DFT-PBEsol run on LiIrBiAsO6 (R3) finished: elastic stiffness constant C44 = 36.34 GPa, maximum zone-centre phonon frequency ω_max of the modelled cell = 639.4 cm⁻¹, Hill-averaged Poisson ratio = 0.295, v_L (polycrystal) = 4.426 km s⁻¹, polycrystalline shear wave velocity = 2.386 km s⁻¹, Debye temperature Θ_D from the average sound velocity = 344.0 K